formula	symmetry	case	theory	result
Na₂Nb₂S₅Se	Cm, monoclinic	same cell size and shape as Ag₂Nb₂SeS₅	PBEsol	electronic density of states near the Fermi level (within about 0.2 eV) 0.208 states/eV per atom
CGe₇Si₂	R3m, rhombohedral	-	r²SCAN	electronic density of states near the Fermi level (within about 0.2 eV) 0.061 states/eV per atom
OSc₂	I4₁/amd, tetragonal	-	PBEsol	electronic density of states near the Fermi level (within about 0.2 eV) 0.766 states/eV per atom
Ag₈HfZr	C2/m, monoclinic	uniaxially strained by +2.4% along [100]	EV93	electronic density of states near the Fermi level (within about 0.2 eV) 0.441 states/eV per atom
As₂CrMn	Pmn2₁, orthorhombic	under biaxial strain of +0.5% in the (100) plane	PBEsol	electronic density of states near the Fermi level (within about 0.2 eV) 0.493 states/eV per atom; spin polarisation in the vicinity of the Fermi level -31.46 %; largest atomic spin magnetic moment 2.106 μ_B; strain energy per atom 0.555 meV atom⁻¹; ⟨σ_∥⟩ (tension positive) 1.394 GPa
B₂PdPt₅	Immm, orthorhombic	same cell size and shape as PdNi₅B₂	r²SCAN	electronic density of states near the Fermi level (within about 0.2 eV) 0.376 states/eV per atom; Voigt–Reuss–Hill shear modulus 141.8 GPa; Hill Young's modulus E_H 402.4 GPa; ν_VRH 0.419; longitudinal wave speed c_L in a polycrystal 6.721 km/s; polycrystalline transverse sound velocity 2.506 km/s
N₂TiW	P3m1, trigonal	+1.6% strain along [11̄00], no Poisson relaxation	LAK	electronic density of states near the Fermi level (within about 0.2 eV) 0.577 states/eV per atom
Cu₂Si₂Sr	I4/mmm, tetragonal	16 GPa	PBEsol	electronic density of states near the Fermi level (within about 0.2 eV) 0.300 states/eV per atom
AlNi₂PtSc₄	R3̄m, rhombohedral	-	r²SCAN	electronic density of states near the Fermi level (within about 0.2 eV) 0.614 states/eV per atom
AlFeU	P6̄2m, hexagonal	-	LDA	electronic density of states near the Fermi level (within about 0.2 eV) 1.838 states/eV per atom; largest atomic spin magnetic moment 0.000 μ_B
GaLi₂Rh	F4̄3m, cubic	under biaxial strain of +1.2% in the (001) plane	LDA	electronic density of states near the Fermi level (within about 0.2 eV) 0.335 states/eV per atom; Fermi velocity averaged over the Fermi surface 7.587 10⁵ m/s
Co₂Pt₇	P3̄1m, trigonal	-	LDA	electronic density of states near the Fermi level (within about 0.2 eV) 1.126 states/eV per atom; spin polarisation in the vicinity of the Fermi level -36.32 %; largest atomic spin magnetic moment 2.019 μ_B